At the ωB97M-V//ωB97X-D3(BJ) level, the gas-phase dissociative electron attachment e⁻ + Ir(CO)(CNMe) → Ir(CNMe)⁻ + CO (CNMe: methyl isocyanide) (remark: not checked against measurements; unsure, as CCSD(T) disagrees; includes a large, rough spin-orbit shift) shows a thermochemical threshold at 0 K of 1.70 eV. According to DFT (LDA), antipolar orthorhombic (Pbca) HfO2 with Sc on 6.25% of the cation sites, compensating vacancies on 1.56% of the O sites and uncompensated vacancies on 1.56% of the O sites (stress-free, one quasi-random Hf30Sc2O62 cell) (remark: not checked against measurements) has a shortest pseudocubic lattice parameter of 4.948 angstrom, an intermediate pseudocubic lattice parameter of 4.999 angstrom and a pseudocubic long-axis length of 5.169 angstrom. According to r²SCAN-D4/SMD//B3LYP-D4 with no outer waters, the aqueous conversion of [Co(C2H5O7P2)(H2O)4]⁻ (octahedral, quartet, ligand bound by 2 phosphoryl O, protonated at alcohol O and phosphoryl O) to [Co(C2H5O7P2)(H2O)3]⁻ (octahedral, quartet, ligand bound by 3 phosphoryl O, protonated at alcohol O and phosphoryl O) (balanced by liquid water; ligand, in any protonation state: 1-hydroxyethane-1,1-diphosphonate) (remark: not checked against measurements) has a ΔG⦵ at 25 °C of 11.0 kJ mol⁻¹. At the transition-state theory on rev-vdW-DF2//r²SCAN+rVV10 (no better than guessing on published processes) level, the initial uptake of tetrakis(dimethylamido)hafnium after the inhibitor acetylacetone (enol) (100 Pa; a full layer wherever it stays) on TiN(111), with a full layer of O in the places of the next N, and H on one O in three versus amorphous HfO2 with 6.7 OH per nm² (precursor at 10 Pa) (remark: this method missed its lab check on sticking probabilities; first steps on ideal surfaces, not a film's selectivity; one patch of a glass that a learned potential made; the limits are for a further step that takes 1 s or no time; this approach missed its lab check on selectivity; uptake on HfO2 may be too low; uptake on oxidised TiN is rough) shows a lower-bound log₁₀ uptake-rate ratio, oxidised TiN/HfO2, at 150 °C of 17.6, a lower-bound log₁₀ uptake-rate ratio, oxidised TiN/HfO2, at 250 °C of 16.2, an upper limit of the base-10 logarithm of the uptake rate on oxidised TiN relative to HfO2 at 150 °C of 23.8 and an upper limit of the base-10 logarithm of the uptake rate on oxidised TiN relative to HfO2 at 250 °C of 24.0. According to B2GP-PLYP-D3(BJ)//ωB97X-D3(BJ), gaseous OsO2F (name: fluorodioxoosmium) (remark: not checked against measurements) has a VIE of 10.29 eV, an ionization energy (adiabatic) of 10.02 eV, an EA_vert of 2.14 eV, an adiabatic EA of 2.45 eV and a vertical electron detachment energy of the anion of 2.66 eV. At the r²SCAN+rVV10 level, a Si atom (bonded to 2 H, and to 2 Ni of the surface) of intact adsorbed SiH2I2 on clean (110) surface of NiAl (surface concentration Γ = 1.08 nm⁻²) (remark: partly dissociated, with a bond stretched by over 18%) shows a Si–H bond length of 1.49 angstrom, a distance from adsorbate Si to the bonded surface Ni atom of 2.29 angstrom and a height z (z = 0 at the top heavy atom of the adsorbate-free surface) of 1.9 angstrom. According to r²SCAN on r²SCAN+rVV10 geometries, a Cl atom (bonded to Si) of intact adsorbed SiHCl3 on bare TiSi2 (001) substrate (C54 phase) (surface concentration Γ = 0.64 nm⁻²) (remark: the thin slab distorts; the surface is metastable, as it has a lower form; at best metastable, as a reacted form is lower) has a Bader atomic charge q(Cl) in the electronic ground state of -0.73 e. At the optB88-vdW//r²SCAN+rVV10 level, trimethylaluminium adsorbed on a full inhibitor layer of acetic acid (bound by AcOH → C2H3O2* + ½ H2; 7.6 per nm²), less one molecule per cell, on clean ruthenium (0001) surface (1.57 nm² periodic slab model) (remark: not checked against measurements; the inhibitors move aside, over an unknown barrier) shows an energy of molecular adsorption, with negative values meaning bound of -0.75 eV. At the HSE06 on r²SCAN+rVV10 geometries level, Pbca-HfO2 (antipolar orthorhombic polymorph) (on a (111) polar-phase template at -2% epitaxial strain, each phase in its own minimum-energy orientation) (remark: not checked against measurements) shows a highest occupied level relative to that of the polar Pca2_1 film, aligned at the anions of -0.13 eV and an anion-aligned conduction band edge, with the polar Pca21 film's conduction band edge as zero of -0.19 eV. According to r²SCAN+rVV10 on rescaled rev-vdW-DF2 geometries, substitutional Br at a site 3.9 Å below the Pd(100) surface (remark: the same calculation in rev-vdW-DF2 missed its lab check on pure metals) has a Br_Pd defect formation energy with chemical potentials fixed by gas-phase HBr minus ½ H2 for Br and the elemental solid for Pd of 1.51 eV. At the DFT (r2SCAN) level, an O atom (bonded to 4 In; to 3 In without the defect; 3.67 Å from the defect) at interstitial H (charge -1; as a hydroxyl; nearest metals In at 2.4 Å, In at 2.5 Å, In at 2.6 Å, In at 2.7 Å and In at 2.9 Å) in amorphous In-Ga-Zn-O (In:Ga:Zn = 10:1:1) (remark: not checked against measurements; a learned potential made the glass; the structure isn't a minimum in HSE06; it may ionize in a larger cell; metals trap two of the electrons, and in HSE06 such forms are almost never as stable as charge +1; includes a lasting rearrangement of the glass; without the cell's charged background, about 0.2 eV higher per unit of positive charge; with the core hole its sign may differ) shows an initial-state O 1s binding energy relative to the average for oxygen in the defect-free film of 0.15 eV and a defect-induced initial-state shift in the O 1s binding energy of the same atom of 0.16 eV. According to RPBE//r²SCAN+rVV10, the reaction O-H* + O-Hf(NEtMe)3* → (O)2Hf(NEtMe)2* + HNEtMe (later ligand exchange; following O-H* + Hf(NEtMe)4 → O-Hf(NEtMe)3* + HNEtMe; the grafted Hf is bonded to one O of the surface) on amorphous SiO2 with an areal OH density of 4.1 groups/nm² (1.45 nm² simulation cell) (remark: not checked against measurements; may be largely strain; one patch of a glass that a learned potential made) has a reaction energy to the separated products of -0.84 eV, an energy of reaction to the adsorbed products (desorption not included) of -0.48 eV and an energy cost of desorbing the gaseous product from the surface of -0.36 eV. According to transition-state theory on r²SCAN+rVV10, bis(cyclopentadienyl)ruthenium adsorbed on Cu2O(100) with 5.6 bridging OH/nm² (model of native copper oxide) (1.43 nm² periodic slab model) (remark: not checked against measurements) has an Arrhenius E_des for intact molecular desorption at 250 °C of 0.79 eV, a log10 of the desorption prefactor of the molecularly adsorbed species in s⁻¹ at 250 °C of 16.3, a log10 of the rate constant for non-dissociative desorption in s⁻¹ at 150 °C of 6.9, a log10 of the rate constant for non-dissociative desorption in s⁻¹ at 250 °C of 8.7, a log10 of the rate constant for non-dissociative desorption in s⁻¹ at 350 °C of 9.9 and a log10 of the rate constant for non-dissociative desorption in s⁻¹ at 450 °C of 10.8. At the LAK on r²SCAN geometries level, a Zn atom (bonded to 3 O; to 4 O without the defect; 2.47 Å from the defect) at an O vacancy (charge 0; the missing O was bonded to 2 In and 1 Zn; nearest metals In at 2.1 Å, In at 2.2 Å, Zn at 2.5 Å, Zn at 2.8 Å and Zn at 3.6 Å) in underdense amorphous InGaZnO4 of density 4.75 g/cm³ (remark: such values missed their lab check; a learned potential made the glass) shows a C_Q(⁶⁷Zn) of 58.1 MHz. According to harmonic transition-state theory on rev-vdW-DF2, the surface step CH3NH(ads) → CH3(ads) + NH(ads) on CsCl-structured RuSi(110) with mixed Ru/Si termination (remark: this method missed its lab check on barriers) has a log10 of the forward rate constant in s⁻¹ at 200 °C of -4.4, a log10 of the forward rate constant in s⁻¹ at 300 °C of -1.3, a log10 of the forward rate constant in s⁻¹ at 400 °C of 0.9 and a log10(k_rev/s⁻¹) at 300 °C, per site at unit coverages of -3.1. At the transition-state theory with Eckart tunneling on ωB97M-V//ωB97X-D3(BJ) level, the gas-phase reaction Hf(CH3O)(MeCp)2(CH3) + Si(OH)(NH2)3 → Hf(OSi(NH2)3)(CH3O)(MeCp)2 + CH4 (second reactant: a molecular model of a silanol on nitride; surface modeled: silicon nitride) (remark: not checked against measurements) shows a log10 k_HPL at 100 °C (k in cm³/molecule/s) of -21.1, a log10 k_HPL at 200 °C (k in cm³/molecule/s) of -20.4, a log10 k_HPL at 300 °C (k in cm³/molecule/s) of -19.9 and a log10 k_HPL at 400 °C (k in cm³/molecule/s) of -19.5.